O3-NaCoO₂, uniaxially strained by +2% along [11̄00]
functional: WC
elastic strain energy: 3.092 meV/atom
uniaxial stress σ (positive in tension): 5.364 GPa